r²SCAN on HSE06 geometries predicts that Cl at an interstitial site (Clᵢ) in diamond cubic silicon (Fd3̄m) (charge 0, spin 1/2, about C2 symmetry, nucleus: Cl with 2 Si at 2.17 Å, part of the defect, 2.17 Å from the atom with the most spin) (remark: the cell is far too small for this state; sensitive to the k-mesh; the isotropic part lacks core polarization; in a test radical the isotropic part was over 25% off the all-electron value) has an isotropic hyperfine parameter A_iso of chlorine-35 of 40.1 MHz and a b(³⁵Cl) (with A∥ = a + 2b) of -1.46 MHz.